{"formula": "monoclinic nickel tungstate", "sg": "#13", "xc": "PBEsol+DMFT", "remark": "not the ground state", "maximum dynamically screened moment of a d shell in the paramagnetic state [μ_B]": 1.814, "maximum instantaneous local moment of a d shell [μ_B]": 1.871}
{"formula": "tetragonal MgMnRh₂", "sg": "#123", "xc": "PBEsol+DMFT", "maximum dynamically screened moment of a d shell in the paramagnetic state [μ_B]": 3.694, "maximum instantaneous local moment of a d shell [μ_B]": 3.845}
{"formula": "TiTaO₄", "case": "slab model of the (010) surface, about 11 Å thick (on the ordered crystal's own axes), with Se for the outermost O", "xc": "PBEsol+DMFT", "maximum dynamically screened moment of a d shell in the paramagnetic state [μ_B]": 0.915, "maximum instantaneous local moment of a d shell [μ_B]": 1.395}
{"formula": "tetragonal Rh₄Ni₃Sn", "sg": "#139", "xc": "PBEsol+DMFT", "maximum dynamically screened moment of a d shell in the paramagnetic state [μ_B]": 0.252, "maximum instantaneous local moment of a d shell [μ_B]": 1.229, "mass enhancement factor": 1.488}
{"formula": "cubic MnCr₂Se₄", "sg": "#227", "xc": "PBEsol+DMFT", "maximum dynamically screened moment of a d shell in the paramagnetic state [μ_B]": 4.742, "maximum instantaneous local moment of a d shell [μ_B]": 4.771}
{"formula": "cubic Sr₂RuH₆", "sg": "#225", "xc": "PBEsol+DMFT", "maximum dynamically screened moment of a d shell in the paramagnetic state [μ_B]": 0.038, "maximum instantaneous local moment of a d shell [μ_B]": 1.187}
{"formula": "hexagonal La₃PdGa₃Ge₂", "sg": "#189", "case": "Bi on the Ge site (BiGe), 16.7% Bi", "xc": "PBEsol+DMFT", "maximum dynamically screened moment of a d shell in the paramagnetic state [μ_B]": 0.028, "maximum instantaneous local moment of a d shell [μ_B]": 0.780}
{"formula": "tetragonal Ni₃GeS₄", "sg": "#121", "xc": "PBEsol+DMFT", "maximum dynamically screened moment of a d shell in the paramagnetic state [μ_B]": 0.246, "maximum instantaneous local moment of a d shell [μ_B]": 1.066}
{"formula": "Nb2Co7", "sg": "C2/m", "case": "(001) surface, 11.7 Å film", "xc": "PBEsol+DMFT", "maximum dynamically screened moment of a d shell in the paramagnetic state [μ_B]": 0.750, "maximum instantaneous local moment of a d shell [μ_B]": 1.777, "mass enhancement factor": 1.820}
{"formula": "trigonal ScFe₈Al₃", "sg": "#156", "xc": "PBEsol+DMFT", "maximum dynamically screened moment of a d shell in the paramagnetic state [μ_B]": 1.226, "maximum instantaneous local moment of a d shell [μ_B]": 2.106}
{"formula": "orthorhombic Na₂Pd₃O₄", "sg": "#71", "xc": "PBEsol+DMFT", "maximum dynamically screened moment of a d shell in the paramagnetic state [μ_B]": 0.024, "maximum instantaneous local moment of a d shell [μ_B]": 0.864}
{"formula": "Ti3InN", "sg": "Pm-3m", "xc": "PBEsol+DMFT", "maximum dynamically screened moment of a d shell in the paramagnetic state [μ_B]": 0.276, "maximum instantaneous local moment of a d shell [μ_B]": 1.615}
{"formula": "tetragonal TaRh₄Al₅", "sg": "#123", "case": "Zn on the Al site (ZnAl) (site 1 of 3), 1 in 20", "xc": "PBEsol+DMFT", "maximum dynamically screened moment of a d shell in the paramagnetic state [μ_B]": 0.055, "maximum instantaneous local moment of a d shell [μ_B]": 1.116}
{"formula": "SrNbO3", "sg": "I4/mcm", "xc": "PBEsol+DMFT", "maximum dynamically screened moment of a d shell in the paramagnetic state [μ_B]": 0.154, "maximum instantaneous local moment of a d shell [μ_B]": 1.494, "mass enhancement factor": 1.224}
{"formula": "trigonal Mo₂Zn", "sg": "#164", "xc": "PBEsol+DMFT", "maximum dynamically screened moment of a d shell in the paramagnetic state [μ_B]": 0.068, "maximum instantaneous local moment of a d shell [μ_B]": 1.744, "mass enhancement factor": 1.101}
{"formula": "rhombohedral MnFe₂Sn", "sg": "#166", "xc": "PBEsol+DMFT", "maximum dynamically screened moment of a d shell in the paramagnetic state [μ_B]": 3.015, "maximum instantaneous local moment of a d shell [μ_B]": 3.284}
{"formula": "CoNiGe", "case": "(10-10) film, about 11 Å thick (on the ordered crystal's own axes)", "xc": "PBEsol+DMFT", "maximum dynamically screened moment of a d shell in the paramagnetic state [μ_B]": 0.927, "maximum instantaneous local moment of a d shell [μ_B]": 1.592, "mass enhancement factor": 2.265}
{"formula": "pyrite-type iridium oxide", "case": "Co on the Ir site (CoIr), 1 in 16", "xc": "PBEsol+DMFT", "maximum dynamically screened moment of a d shell in the paramagnetic state [μ_B]": 0.206, "maximum instantaneous local moment of a d shell [μ_B]": 1.263}
{"formula": "rhombohedral V₃CrSnTe₈", "sg": "#160", "case": "neutral Te-site vacancy (v_Te) (next to 1 Cr, 1 Sn and 2 V), 26-atom cell", "xc": "PBEsol+DMFT", "maximum dynamically screened moment of a d shell in the paramagnetic state [μ_B]": 3.749, "maximum instantaneous local moment of a d shell [μ_B]": 3.916}
{"formula": "tetragonal IrCo₂Al₃", "sg": "#123", "case": "neutral antisite Ir on the Al sublattice (IrAl) (next to 6 Al and 8 Co), 24-atom cell", "xc": "PBEsol+DMFT", "maximum dynamically screened moment of a d shell in the paramagnetic state [μ_B]": 0.338, "maximum instantaneous local moment of a d shell [μ_B]": 1.375}
{"formula": "TiTa2Fe3", "sg": "P4/mmm", "xc": "PBEsol+DMFT", "maximum dynamically screened moment of a d shell in the paramagnetic state [μ_B]": 0.860, "maximum instantaneous local moment of a d shell [μ_B]": 1.850}
{"formula": "tetragonal TiHfCN", "sg": "#99", "case": "Zr on the Ti site (ZrTi) (next to 5 C and 1 N), 1 in 12", "xc": "PBEsol+DMFT", "maximum dynamically screened moment of a d shell in the paramagnetic state [μ_B]": 0.140, "maximum instantaneous local moment of a d shell [μ_B]": 1.496}
{"formula": "BeAg2SiSe4", "sg": "I-4", "case": "Mn substituting for Ag (site 1 of 2), 10% Mn", "xc": "PBEsol+DMFT", "maximum dynamically screened moment of a d shell in the paramagnetic state [μ_B]": 3.899, "maximum instantaneous local moment of a d shell [μ_B]": 3.942}
{"formula": "monoclinic FePtSb₆", "sg": "#12", "case": "Ir on the Pt site (IrPt), 1 in 4", "xc": "PBEsol+DMFT", "maximum dynamically screened moment of a d shell in the paramagnetic state [μ_B]": 1.043, "maximum instantaneous local moment of a d shell [μ_B]": 1.916}